Ta(111) contact to 1L MoTe$_{2}$
functional: r²SCAN+rVV10 with HSE06 band edges
remark: this method failed a lab check: a barrier's change between two contacts, against spectra
n-SBH: 0.652 eV
p-SBH: 0.724 eV